Computed values

Compound	Space group	Theory	Result
tetragonal HfCu12	I4/mmm, #139	r2SCAN	states at Fermi level with spin-orbit coupling 0.37 per eV per atom; cohesive energy with spin-orbit coupling 4.05 eV/atom
CaIn4SnSe8	R3m	r2SCAN+rVV10	interband ε2 (0.5 eV) 0.41; interband ε2 (0.75 eV) 2.8; interband ε2 (1 eV) 1.3; interband ε2 (1.25 eV) 1.6; interband ε2 (1.5 eV) 1.0; interband ε2 (2 eV) 2.5